First-principles data

Crystal; Symmetry; Case; Theory; Remark; Ru-Si bond length (most elongated bond of this type) under a shear strain of 35% [angstrom]
ruthenium monosilicide; Pm-3m; under a constant hydrostatic pressure of 4 GPa, in shear on (110) along [001], other stresses relaxed, stress and strain counted from the hydrostatic state; DFT-r2SCAN; past the first instability in r2SCAN; 3.150